Calculated properties

Q: What does transition-state theory on r2SCAN+rVV10 give for tricarbonyl(trimethylenemethane)ruthenium adsorbed on a full inhibitor layer of 1,2-ethanedithiol (bound by ethanedithiol + NH2* → C2H5S2* + NH3; 3.4 per nm²), less one molecule per cell, on amorphous Si<sub>3</sub>N<sub>4</sub> with 4.3 NH<sub>2</sub> and 4.3 NH per 100 Å² of surface (1.16 nm² cell, gas at 10 Pa) (remark: not checked against measurements; one patch of a glass that a learned potential made; the reference layer relaxed to a lower form; the slab has a lower form; with estimated vibrations)?
A: The log10 of the equilibrium fractional coverage by the intact molecule, ignoring reactions (250 °C) is -7.1.

Task: estimate the transition-state theory on optB88-vdW//r2SCAN+rVV10 result for the reaction [C4H9S]* + Mo(MeCp)(CO)2(NO) → MeCp* + [C4H9S]Mo(CO)2(NO) (Mo(MeCp)(CO)2(NO) = dicarbonyl(methylcyclopentadienyl)(nitrosyl)molybdenum) at a full inhibitor layer of butanethiol (bound by BuSH → C4H9S* + ½ H2; 6.1 per nm²), less one molecule per cell, on bare W(110) (1.48 nm² cell, gas at 10 Pa) (remark: not checked against measurements; from a constrained structure, not a true saddle; the reference layer relaxed to a lower form; with estimated vibrations).
Answer: log10 of the rate constant of the reaction from the adsorbed state in s⁻¹ (250 °C) -23.0

Q: What does transition-state theory on HSE06-D3(BJ)//r2SCAN+rVV10 give for H2 adsorbed on a full inhibitor layer of butyltrihydroxysilane (bound by Si(nBu)(OH)3 + H* → SiC4H11O2* + H2O; 2.8 per nm²) on amorphous SiO<sub>2</sub> with 4.1 OH/nm² (1.45 nm² cell) (remark: r2SCAN+rVV10 missed its lab check on layers' densities and losses; one patch of a glass that a learned potential made; the slab has a lower form)?
A: The Arrhenius activation energy of molecular desorption (250 °C) is 0.00 eV, the log10 of the rate constant of molecular desorption in s⁻¹ (150 °C) is 12.5, the log10 of the rate constant of molecular desorption in s⁻¹ (250 °C) is 12.5, the log10 of the rate constant of molecular desorption in s⁻¹ (350 °C) is 12.5 and the log10 of the rate constant of molecular desorption in s⁻¹ (450 °C) is 12.5.

Task: estimate the transition-state theory on HSE06-D3(BJ)//r2SCAN+rVV10 result for the reaction C2H3O2* + H2O → AcOH + OH* at a full inhibitor layer of acetic acid (bound by AcOH + OH* → C2H3O2* + H2O; 6.7 per nm²) on amorphous HfO<sub>2</sub> with 6.7 OH/nm² (1.19 nm² cell, gas at 10 Pa) (remark: r2SCAN+rVV10 missed its lab check on layers' densities and losses; a lower path may exist; an unconfirmed saddle; one patch of a glass that a learned potential made; the loss may only thin the layer; the top comes before the co-reactant splits; with estimated vibrations).
Answer: log10 of the net rate per site in s⁻¹, ignoring competing reactions (150 °C) -5.7, log10 of the net rate per site in s⁻¹, ignoring competing reactions (250 °C) -3.9, log10 of the net rate per site in s⁻¹, ignoring competing reactions (350 °C) -2.8 and log10 of the net rate per site in s⁻¹, ignoring competing reactions (450 °C) -1.9

Task: estimate the transition-state theory on r2SCAN+rVV10 result for the reaction Si2Cl6 → SiCl3* + SiCl3* at a full inhibitor layer of butanethiol (bound by BuSH → C4H9S* + ½ H2; 5.6 per nm²) on bare TiN(100) (1.78 nm² cell, gas at 10 Pa) (remark: not checked against measurements; from a constrained structure, not a true saddle; the inhibitors move aside, over an unknown barrier; the reference layer relaxed to a lower form; with estimated vibrations).
Answer: log10 of the prefactor of the reaction from the adsorbed state in s⁻¹ (400 °C) 11.8 and log10 of the rate constant of the reaction from the adsorbed state in s⁻¹ (400 °C) -34.8

Q: What does transition-state theory on rev-vdW-DF2//r2SCAN+rVV10 give for the reaction [C4H3S]* + HfCp(NMe2)3 → NMe2* + [C4H3S]Hf(C5H5)(NMe2)2* (HfCp(NMe2)3 = (cyclopentadienyl)tris(dimethylamido)hafnium) at a full inhibitor layer of thiophene (bound by thiophene → C4H3S* + ½ H2; 4.7 per nm²) on bare copper(111) (1.48 nm² cell, gas at 10 Pa) (remark: not checked against measurements; a structure isn't fully relaxed; from a constrained structure, not a true saddle; the final products' energy is unknown; with estimated vibrations)?
A: The log10 of the net rate per site in s⁻¹, ignoring competing reactions (150 °C) is -42.7, the log10 of the net rate per site in s⁻¹, ignoring competing reactions (250 °C) is -35.1 and the log10 of the net rate per site in s⁻¹, ignoring competing reactions (350 °C) is -29.8.

Q: What does transition-state theory on rev-vdW-DF2//r2SCAN+rVV10 give for the reaction RuCpEt(CO)2 → Ru(C5H5)(CO)2* + Et* (RuCpEt(CO)2 = dicarbonyl(cyclopentadienyl)(ethyl)ruthenium) on bare cubic-phase TaN(100) with a distortion (1.54 nm² cell, gas at 10 Pa) (remark: this method missed its lab check on sticking probabilities; a structure isn't fully relaxed; its electronic state is in doubt; the ideal slab's distortion is peculiar to this cell)?
A: The log10 of the net rate per site in s⁻¹, ignoring competing reactions (150 °C) is 4.2, the log10 of the net rate per site in s⁻¹, ignoring competing reactions (250 °C) is 4.2, the log10 of the net rate per site in s⁻¹, ignoring competing reactions (350 °C) is 4.1 and the log10 of the net rate per site in s⁻¹, ignoring competing reactions (450 °C) is 4.1.

Task: estimate the HSE06-D3(BJ)//r2SCAN+rVV10 result for the reaction O-H* + Ru(EtCp)2 → O-Ru(EtCp)* + EtCpH (Ru(EtCp)2 = bis(ethylcyclopentadienyl)ruthenium) at a full inhibitor layer of (dimethylamino)trimethylsilane (bound by SiMe3(NMe2) + H* → SiC3H9* + C2H7N; 3.3 per nm²), less one molecule per cell, on OH/H-terminated Si<sub>0.5</sub>Ge<sub>0.5</sub>(100) (Si-OH and Ge-H on every dimer, alternating from side to side along the row) (1.22 nm² cell) (remark: not checked against measurements; one random arrangement of the alloy).
Answer: transition-state energy (relative to the separated reactants) 1.62 eV, activation barrier (from the adsorbed state) 2.61 eV, shift of the transition-state energy by the inhibitor (inhibited less uninhibited surface, each at its best site) 0.43 eV, reaction energy (from the separated reactants to the adsorbed products) 1.43 eV and reaction energy (from the separated reactants to the separated products) 1.93 eV

Q: What does RPBE//r2SCAN+rVV10 give for the reaction C2H3O2* → C2H2O + HO* at a full inhibitor layer of acetic acid (bound by AcOH → C2H3O2* + ½ H2; 7.2 per nm²) on bare platinum(111) (1.67 nm² cell) (remark: r2SCAN+rVV10 missed its lab check on layers' densities and losses; a higher saddle may lie on the way; the saddle may be that of another motion)?
A: The activation barrier is 3.14 eV.

Task: estimate the transition-state theory on optB88-vdW//r2SCAN+rVV10 (no better than guessing on published processes) result for the initial uptake of TiBr4 with no inhibitor on bare TiN(100) against amorphous SiO<sub>2</sub> terminated by 4.1 OH per nm² (precursor at 10 Pa) (remark: r2SCAN+rVV10 missed its lab check on sticking probabilities; first steps on ideal surfaces, not a film's selectivity; one patch of a glass that a learned potential made; the reference surface relaxed to a lower form; the slab has a lower form; this approach missed its lab check on selectivity; uptake on SiO2 is rough; uptake on TiN(100) may be too high).
Answer: log10 of the uptake rate on TiN(100) over that on SiO2 (250 °C) 2.7, log10 of the uptake rate on TiN(100) over that on SiO2 (400 °C) 3.1 and log10 of the uptake rate on TiN(100) over that on SiO2 (550 °C) 3.4

Task: estimate the ωB97M-V//r2SCAN+rVV10 result for H2 adsorbed on amorphous TiO2 with 4.1 OH per nm², carrying the product of O-H* + RuCpEt(CO)2 → O-Ru(C5H5)(CO)2* + C2H6 (1.46 nm² cell) (remark: not checked against measurements; one patch of a glass that a learned potential made).
Answer: molecular adsorption energy (negative if bound) -0.11 eV

Q: What does r2SCAN+rVV10 give for the reaction [C6H6N]* + MoCl5 → Cl* + [C6H6N]MoCl4* at a full inhibitor layer of aniline (bound by aniline → C6H6N* + ½ H2; 4.0 per nm²) on (2×2)-O/Ru(0001) with 1/4 ML of O at hcp sites (1.76 nm² cell) (remark: not checked against measurements; an unconfirmed saddle; the adsorbed precursor is ionized, so this holds only at about one per cell)?
A: The activation barrier (from the adsorbed state) is 2.26 eV.